Computed values

PBEsol run on Fe₃Ru₃TiHf₂Si₃ [#44] finished: calculated minimum direct band gap = 0.301 eV